LAK on r²SCAN geometries run on InGaZnO₄ in the amorphous phase, O atom (bonded to 2 Ga and 1 Zn; to 2 Ga and 2 Zn without the defect; 3.35 Å from the defect) at an O vacancy (charge +2; the missing O was bonded to 1 In, 1 Ga and 2 Zn; nearest metals Zn at 1.9 Å, Ga at 2.4 Å, Zn at 2.5 Å, In at 2.6 Å and Ga at 3.4 Å) (remark: such values missed their lab check; a learned potential made the glass; includes a lasting rearrangement of the glass) finished: ¹⁷O quadrupolar coupling constant C_Q = -4.81 MHz